First-principles data

compound, symmetry, system, theory, remark, result
(100)-oriented LaSbTe surface, "P4/nmm, no. 129", 6.6 Å thick film, DFT-PBE, -, work function 4.3 eV
Zr3Cu4Si2, "P-62m, no. 189", "arsenic substituting for silicon, doped with 25% arsenic", LDA (VWN), -, density of states within about 0.4 eV of the Fermi level 0.427 states/eV per atom
(10-10)-oriented LiZrTa surface, "P63/mmc, no. 194", 4.1 Å thick film, DFT-PBE, -, surface energy 1.3 J/m2
GeSi3O8, "C2/m, no. 12", "neutral vacant silicon site (site 2 of 2), periodic cell with 36 atoms", PBE+D3, "doubtful: the moment doesn't fit the electron count, so bands are partly filled on this k-mesh", net spin moment of the cell 3.397 μB; largest spin moment on one atom 0.319 μB
HfZrCN, P21/m, "(010) surface, 4.9 Å film", DFT-PBEsol, -, calculated band gap 0.0 eV
(100)-oriented Pt3In5Ga surface, "I-4m2, no. 119", 4.5 Å thick film, DFT-PBE, -, mean distance to the nearest neighbour 2.690 Å; distance between the film's outermost nuclei 2.741 Å; shortest distance between two atoms 2.505 Å
Pb2SSe, R-3m, "neutral Se vacancy, 28-atom cell, from the pure elements", DFT-PBEsol, -, formation energy 2.2 eV
(001)-oriented Al4GeO8 surface, "C2/m, no. 12", 15.2 Å thick film, AM05, -, electron affinity 4.9 eV
Bi2Sb2STe5, Pm, -, PBE+D3, doubtful: the gap is so narrow that the bands may be inverted, electron effective mass 0.21 m_e
(11-20)-oriented delafossite copper indium oxide surface, -, 10.1 Å thick film, PBEsol+D3, -, electron affinity 4.5 eV
HgSO4, Pmn21, "(100) surface, 6.6 Å film", DFT-PBE, -, electron affinity 5.6 eV
tetragonal Zr2Fe, -, -, WC, doubtful: it includes the strain energy of another functional's geometry, formation energy -0.1 eV/atom
Al5InAs5P, "Cm, no. 8", -, DFT-HSE06, -, calculated band gap 2.2 eV
KZn2BO3Cl2, "R32, no. 155", "sulfur substituting for chlorine, sublattice concentration 1/8", DFT-PBEsol, -, lattice constant a 4.958 Å; lattice constant c 26.04 Å; mean distance from the doped site to its nearest neighbour 2.209 Å; change in volume per atom 0.246 %
CuGaO2 (copper gallium oxide), "R3m, no. 160", "two-dimensional crystal, 2L", rev-vdW-DF2, -, density of states within about 0.2 eV of the Fermi level 0.367 states/eV per atom
(11-20)-oriented Li5NCl2 surface, "R-3m, no. 166", 9.0 Å thick film, DFT-PBEsol, -, electron affinity 1.9 eV
Rb2GeS3, "C2/m, no. 12", "bromine substituting for sulfur (site 1 of 3), doped with 16.7% bromine", HSEsol, -, calculated widest gap near the Fermi level 1.216 eV; calculated gap between filled and empty levels 0.919 eV; net spin moment of the cell 1 μB; largest spin moment on one atom 0.250 μB
GeSb2Se2Te2, -, two-dimensional crystal, DFT (LDA), doubtful, electron affinity 5.7 eV
(11-20)-oriented NiZnInBi surface, "P3m1, no. 156", 4.3 Å thick film, AM05, -, work function 4.0 eV
(001)-oriented NbPS surface, "Immm, no. 71", 12.0 Å thick film, MACE-MPA-0 (machine-learned potential), -, surface energy 1.5 J/m2
MgSc2Al, -, "slab cut parallel to the (110) plane, ~7 Å thick, outermost Mg replaced by Cd", DFT-PBE, -, work function 4.0 eV
NbMo2, P-3m1, "(0001) surface, 14.0 Å film", DFT-PBE, -, density of states within about 0.2 eV of the Fermi level 0.820 states/eV per atom
Au3Ag3In2, "P2, no. 3", "neutral vacant silver site (site 1 of 3), 32-site supercell, all Δμ = 0 relative to the elemental phases", PET-MAD-S 1.6 (machine-learned potential), -, formation energy 0.4 eV
TaNb2C3, "P2/m, no. 10", "neutral vacant niobium site (site 3 of 3), 24-site supercell, all Δμ = 0 relative to the elemental phases", DFT (LDA), doubtful: it includes the strain energy of another functional's geometry, formation energy 5.1 eV
wurtzite aluminum nitride, -, "neutral vacant nitrogen site, (0001) biaxial strain ε = +2.4%, 48-atom cell, N-rich limit", PBE+D3(BJ), doubtful: it includes the strain energy of another functional's geometry, formation energy 6.2 eV
Li3GaAlInO6, "Cm, no. 8", -, MACE-MPA-0 (machine-learned potential), -, volume 10 Å³/atom
B6N3AsP2, "P31m, no. 157", -, GFN1-xTB (tight binding), -, electron effective mass 0.65 m_e
(010)-oriented In3AsSb2 surface, "Imm2, no. 44", 20.3 Å thick film, DFT-HSE06, -, electron affinity 4.2 eV
rhodochrosite (manganese carbonate), "R-3c, no. 167", "copper substituting for manganese, sublattice concentration 1/8", DFT-HSE06, -, calculated widest gap near the Fermi level 3.258 eV; calculated gap between filled and empty levels 1.526 eV; net spin moment of the cell 4 μB; largest spin moment on one atom 4.608 μB
ZrTiSi4, "F222, no. 22", "hafnium substituting for zirconium, doped with 16.7% hafnium", DFT-PBE, -, lattice constant a 4.961 Å; lattice constant b 8.494 Å; lattice constant c 8.799 Å; mean distance from the doped site to its 10 nearest neighbours 2.762 Å; change in volume per atom -0.323 %
CuAu-ordered InGaSb2, -, -, PET-MAD-S 1.6 (machine-learned potential), -, volume 32 Å³/atom
SnMoS4, "Pmmn, no. 59", -, r²SCAN+rVV10, -, density of states within about 0.4 eV of the Fermi level 0.332 states/eV per atom